DFT results

formula & space group & case & method & remark & highest-frequency Γ mode without LO–TO splitting [cm⁻¹] \\
\hline
orthorhombic Al$_4$GeSiO$_{10}$ & Amm2 & - & DFT (r2SCAN) & without LO-TO splitting & 961 \\
orthorhombic WPd$_2$ & Immm & +3% (001) biaxial strain & HSEsol & without LO-TO splitting & 236 \\